DFT results

- tetragonal SnFe6Si (space group P4/mmm), +3.6% uniaxial strain along [110]: PBEsol+DMFT largest lasting moment of a d shell in the paramagnet 2.423 μB, largest instantaneous moment of a d shell 2.654 μB
- Fe5Mn6Ge (space group Immm): DFT-r2SCAN formation energy 0.1 eV per atom
- monoclinic W5Mn2 (space group C2/m): DFT (LDA) net magnetic moment 0.3 μB per atom
- Ni2AuZn (space group P4/mmm): DFT-HSE06 (remark: doubtful: the cell isn't fully relaxed) calculated band gap 0.0 eV
- tetragonal Mn4LaCaAs4 (space group P4/mmm): SevenNet-0 (machine-learned potential) elastic constant C44 17.74 GPa, Poisson's ratio (Hill average) 0.344, longitudinal speed of sound in a polycrystal 3.397 km/s, transverse speed of sound in a polycrystal 1.657 km/s, elastic Debye temperature 210.2 K
- rhombohedral AlY3Te6 (space group R-3), at 2 GPa: DFT-HSE06 change in volume -5.159 %
- tetragonal AgZrGe (space group P4/nmm): MS2 density of states within about 0.2 eV of the Fermi level 0.366 states/eV per atom
- orthorhombic NiLa2O4 (space group Cmce): DFT-r2SCAN formation energy -3.0 eV per atom
- Cr5Al (space group C2/m): DFT-HSE06 density of states within about 0.2 eV of the Fermi level 0.393 states/eV per atom, shear modulus (Hill average) 143.5 GPa, Young's modulus (Hill average) 360.1 GPa, Poisson's ratio (Hill average) 0.255, longitudinal speed of sound in a polycrystal 7.981 km/s, transverse speed of sound in a polycrystal 4.577 km/s
- orthorhombic HfAl2PbO6 (space group Amm2): SevenNet-l3i5 (machine-learned potential) volume 11 Å³ per atom
- orthorhombic Zn3HgCdSe5 (space group Imm2), +2% biaxial strain in the (001) plane: mBJ hole mass (harmonic mean over directions) 0.403 m_e
- tetragonal AuPdHf (space group I4mm): DFT-r2SCAN density 15.21 g/cm³, mean distance to the nearest neighbour 2.825 Å, lattice constant a 3.487 Å, lattice constant c 8.651 Å, mean distance from the Au site to its 10 nearest neighbours 2.869 Å
- hexagonal Mn5MgSe6 (space group P-62m): DFT-PBEsol net magnetic moment 2.0 μB per atom
- SnTe (space group P63/mmc): DFT-r2SCAN density of states within about 0.2 eV of the Fermi level 0.148 states/eV per atom, mean Fermi velocity 5.956 10⁵ m/s
- In2Al2P3Sb (space group R3m), -3% biaxial strain in the (11-20) plane, other dimensions held: DFT (LDA) density of states within about 0.2 eV of the Fermi level 0.088 states/eV per atom
- wurtzite gallium(III) phosphide: DFT-HSE06 mean electron effective mass 0.19 electron masses [measured: GaP (zincblende, F-43m): electron mass = 0.35 m_e (X minimum)]
- tetragonal CuIrTi6 (space group I4/mmm): PET-MAD-S 1.6 (machine-learned potential) formation energy -0.3 eV per atom
- tetragonal CuUAs2 (space group P4/nmm): MACE-MPA-0 (machine-learned potential) volume 19 Å³ per atom
- monoclinic SnBa2Te3 (space group C2/c), at 1.5 GPa: DFT-PBEsol volume 37 Å³ per atom
- In2TeSe, 2D sheet: DFT (LDA) mean in-plane Young's modulus of the sheet 49.16 N/m
- monoclinic Sc2Y3SiTe5 (space group C2/m), -0.8% biaxial strain in the (010) plane: DFT-r2SCAN longest distance from Si to its first shell of neighbours 3.006 Å, strain normal to the (010) plane 0.239 %
- tetragonal InGaCs2I6 (space group P4/mmm): DFT-HSE06 calculated band gap 0.0 eV
- ScHf2TaC4 (space group P2/m): DFT-PBEsol formation energy -0.9 eV per atom
- orthorhombic Au2PdNi3Ta2 (space group I212121): HISS density of states within about 0.4 eV of the Fermi level 0.445 states/eV per atom